Computed values

LAK predicts that PbSnNb2O6 (space group P4/mmm, no. 123) (remark: doubtful: it includes the strain energy of another functional's geometry) has a formation energy of -2.17 eV/atom.
MACE-MPA-0 (machine-learned potential) gives MoIr3 (space group Pm-3m, no. 221) a lowest optical phonon at the zone centre (negative if imaginary) of 105.1 cm⁻¹.